When tetragonal BaO2 [I4/mmm] (-1% uniaxial strain along [100]) is calculated with optB88-vdW, the direction-averaged hole mass mh (harmonic mean) is 3.071 m_e, the strain energy is 0.563 meV/atom and the uniaxial tensile stress (negative in compression) is -1.028 GPa.